Computed values

compound, symmetry, system, theory, remark, energy relative to the Pbcn structure [meV/atom]
rutile-type ZrO2, P42/mnm, -, PBEsol, -, 22.22
CSe2, P42/mnm, started as P41212, GAM, doubtful: it includes the strain energy of another functional's geometry, -2.57
fluorite TiO2, Fm-3m, -, LDA, doubtful: it includes the strain energy of another functional's geometry, 221.8